Simulation summary

crystal; case; functional; remark; ¹¹⁵In isotropic hyperfine coupling constant [MHz]; ¹¹⁵In hyperfine coupling tensor principal component (smallest in magnitude) [MHz]; ¹¹⁵In A-tensor principal value (middle by absolute value) [MHz]; ¹¹⁵In hyperfine interaction along the principal axis of strongest coupling [MHz]
amorphous InGaZnO4 cooled from the melt at 3 K/ps; "In atom (neighbours O at 2.07, 2.07, 2.11, 2.22 and 2.27 Å; nearest metal Zn at 3.18 Å; 3.2 Å from the defect) at interstitial H (charge 0; as H on metal; nearest metals Zn at 1.7 Å, Zn at 1.7 Å, Ga at 2.8 Å, In at 3.1 Å and In at 3.2 Å)"; r2SCAN; "a learned potential made the glass; the structure isn't a minimum in HSE06; this method's Ga and In couplings were 30 to 70% too small in two measured radicals; the isotropic part lacks core polarization; this form is never the stable one in HSE06"; -54.1; -52.0; -54.5; -55.8